When monoclinic AlAgCu2Ni (Pm, No. 6) is calculated with EAM (force field), the bulk modulus is 114 GPa.

We ran PBEsol on BaPtZnIn (R3m) and found that its bulk modulus is 56 GPa.

When monoclinic MoTi4Zr2N7 (C2/m, No. 12) is calculated with PET-MAD-S 1.6 (machine-learned potential), the bulk modulus is 245 GPa.

When In5GaAs2Sb4 (C2) is calculated with PET-MAD-S 1.6+D3(BJ) (machine-learned potential), the bulk modulus is 49 GPa.

We ran MACE-MPA-0 (machine-learned potential) on rhombohedral Sn2ScLa3Sr2O12 (R3, No. 146) and found that its bulk modulus is 113 GPa.

We ran MEAM (force field) on orthorhombic Pd11V (Cmmm, No. 65) and found that its bulk modulus is 205 GPa.

We ran PET-OMat-S (machine-learned potential) on cubic In3MnBa (Pm-3m, No. 221) and found that its bulk modulus is 46 GPa.

When hexagonal CuY3Mg3Ge2 (P-62m, No. 189) is calculated with PBEsol, the bulk modulus is 73 GPa.

When monoclinic Pd3Te2Se2 (Cm, No. 8) is calculated with r²SCAN, the bulk modulus is 80 GPa.

When monoclinic CdZn2BeSeTe3 (Cm, No. 8) is calculated with PET-OMAD-S (machine-learned potential), the bulk modulus is 50 GPa.

When monoclinic Al4Ga6As3NP6 (C2, No. 5) is calculated with PET-OMAD-S (machine-learned potential), the bulk modulus is 81 GPa.

We ran r²SCAN on In4SiCS2 (I-42m) and found that its bulk modulus is 69 GPa.

We ran HSE06 on Zr6IrSb2 (P-62m) and found that its bulk modulus is 129 GPa.

When tetragonal Zn3WZr4 (P4/mmm, No. 123) is calculated with MACE-MPA-0 (machine-learned potential), the bulk modulus is 116 GPa.

We ran SevenNet-0 (machine-learned potential) on monoclinic Hf3PTe3 (P21/m, No. 11) and found that its bulk modulus is 60 GPa.

We ran HSE06 on Sc3AlO (Pmmm) and found that its bulk modulus is 98 GPa.